Simulation summary

Within r²SCAN+rVV10, the GaAs(110)-supported Sb_6 cluster (bare support) (lowest-energy non-flat-lying structure) is found to have a shortest Sb-Sb distance within the cluster of 2.85 Å, a shortest distance to a surface Ga atom of 2.61 Å, a net Bader charge on the cluster of 0.24 e, a net Hirshfeld spin moment on the cluster of 0.0 μB and an adhesion energy against the free cluster frozen in this shape (positive if bound) of 6.67 eV.